First-principles data

Compound & Symmetry & System & Theory & Remark & Result \\
\hline
Ni12MnFe3 & P4/mmm & - & optB88-vdW & - & magnetic moment 1.19 μB/atom \\
Zr4SnC2Sb & P-6m2 & at 6 GPa & HSE06 & - & theoretical band gap 0.00 eV \\
Sr3PbCu2O6 & P-1 & P-1 order with 39% unlike pairs & PBEsol & - & volume 14.3 Å³/atom \\
Cr3MnTe4 & P-42m & - & LDA & - & formation energy 0.34 eV/atom \\
ZnCd2Mg3S6 & P-4m2 & - & PBEsol & - & formation energy -1.05 eV/atom \\
CuHgBrI & P3m1 & - & PBEsol & without LO-TO splitting & highest zone-center phonon 190 cm-1 \\
pyrite platinum pernitride & - & +1.6% (001) biaxial strain, out-of-plane dimension fixed & WC & doubtful & hole mass (harmonic mean over directions) 0.239 m_e \\
ordered Sn3Te0.5Se0.5 & Pmm2 & - & TM & doubtful & density of states within about 0.4 eV of the Fermi level 0.400 states/eV per atom \\